Crystal	Space group	Functional	Remark	Ta4Nb3–Ta4Mo3 mixing energy (P6/mmm endmembers as reference) [meV per atom]
Mo1 Nb2 Ta4	No. 65	rev-vdW-DF2	doubtful: it includes the strain energy of another functional's geometry	-2.427